Simulation summary

| Compound | Space group | Theory | Result |
|---|---|---|---|
| TiNiAl | Cmcm | r2SCAN | formation energy -0.55 eV/atom |
| FeScO<sub>3</sub> | Pnma | r2SCAN+U | volume 11.2 Å³/atom |